[ωB97X-D3(BJ)] the gas-phase oxidative addition Ir(CH2CHCH2)(CO)3 + SiH4 → IrH(CH2CHCH2)(SiH3)(CO)3: Hirshfeld charge on Ir in the product = 0.04 e